DFT results

Compound; Symmetry; Method; Strongest IR peak position [cm^-1]; Intensity of the strongest infrared line [km/mol]; Total infrared intensity [km/mol]; Frequency of the highest polar LO mode [cm^-1]
AuInS2; R-3m, rhombohedral; r²SCAN; 232; 647; 928; 391
Sr2V3O9; P21/c, monoclinic; r2SCAN+U and HSE06; 772; 2469; 13048; 978
Ba2GaSbS5; Pnma, orthorhombic; r2SCAN+rVV10 and r2SCAN; 266; 470; 3266; 398
CaMnB2O5; P21/c, monoclinic; r2SCAN+U and HSE06; 1159; 1792; 6921; 1464
norbergite-type Fe3BO6; -; r2SCAN+U and HSE06; 1003; 1274; 9985; 1090
RbNbB2O6; Pmn21, orthorhombic; r²SCAN; 1323; 3905; 14113; 1529
ZnNiScO4; C2/c, monoclinic; r2SCAN+U and HSE06; 479; 811; 4587; 673
orthorhombic zinc silicon nitride; Pna21, orthorhombic; r²SCAN; 702; 536; 4161; 1022
SrCaNiWO6; Pc, monoclinic; r2SCAN+U and HSE06; 594; 1239; 10192; 837
scandium oxysulphide (Sc2O2S); P63/mmc, hexagonal; r²SCAN; 418; 2743; 5125; 620
Ga4SbAs3; P-43m, cubic; r2SCAN+rVV10 and r2SCAN; 256; 1314; 1338; 273
rhombohedral Ba2BiSbO6; -; r²SCAN; 511; 3080; 10739; 649
CuNi3O4; Cmmm, orthorhombic; r2SCAN+U and HSE06; 418; 1631; 4456; 612
TiSnO4; I-4m2, tetragonal; r²SCAN; 262; 2374; 8783; 824
molybdic anhydride (MoO3); Pnma, orthorhombic; r²SCAN; 146; 2748; 8752; 1019
SrYAl3O7; Cmm2, orthorhombic; r²SCAN; 760; 837; 7722; 976